Ba2Zn2BiSbF2 (P4mm)
functional: DFT (PBEsol)
remark: without LO-TO splitting
highest phonon wavenumber at q = 0 (without LO–TO splitting): 230 cm^-1

CsLi5Bi2 (P3m1)
functional: DFT (PBEsol)
lowest zone-center optical phonon frequency (negative if imaginary): 23.71 cm^-1

BaSnS3 (C2/m)
functional: HSE06 hybrid DFT
mean atomic volume: 26.2 Å3/atom

CsCuS (P6_3/mmc)
functional: DFT (PBEsol)
VRH shear modulus G: 26.44 GPa
Young's modulus (Voigt–Reuss–Hill average): 66.52 GPa
elastic stiffness coefficient c11: 101.2 GPa
elastic stiffness coefficient c12: 37.15 GPa
elastic stiffness coefficient c13: 17.68 GPa

InAl2NP2 (I-4m2)
functional: MACE-MPA-0 (machine-learned potential)
E_form: -0.51 eV atom⁻¹

ZnCdSn2P2As2 (C2), +3% uniaxial strain along [001]
functional: LAK
calculated VBM–CBM gap: 0.82 eV

ZrNbMo (P3m1)
functional: DFT (PBEsol)
elastic stiffness coefficient c13: 141.4 GPa
elastic stiffness coefficient c33: 176.7 GPa
elastic stiffness coefficient c44: 57.23 GPa
ħω_p (directional average): 6.303 eV
in-plane Drude plasma frequency: 6.069 eV
intraband plasma frequency ω_p (E ∥ c): 6.746 eV

SrLiN (I4mm)
functional: DFT-LDA
mean atomic volume: 15.0 Å3/atom

Ba2N2F (C2/c), (001)-plane biaxial strain: -2%
functional: HSE06 hybrid DFT
remark: doubtful: a missing or small moment may come from starting with too little spin, or none
N(E) within ~0.2 eV of E_F: 0.127 states/eV per atom

NiAl5 (C2/m)
functional: HSE06 hybrid DFT
remark: without LO-TO splitting
highest phonon wavenumber at q = 0 (without LO–TO splitting): 377 cm^-1

brookite TiO2 (Pbca)
functional: HSE06 hybrid DFT
longest center-to-vertex distance in the Ti coordination polyhedron: 2.048 Å

CsClF6 (R-3m)
functional: DFT (PBEsol)
remark: doubtful
direction-averaged hole mass m_h (harmonic mean): 7.108 m0